Simulation summary

[MACE-MPA-0 (machine-learned potential)] In2Al5N4As3 (space group Cm) (remark: doubtful: it relaxed to a cell whose proportions differ from the given one's by over 8%): frequency of the lowest Γ-point optical mode (negative values denote imaginary frequencies) = 60.44 cm-1
[DFT (PBEsol)] MnPtO3 (space group R-3): atomic volume = 11.1 Å³ per atom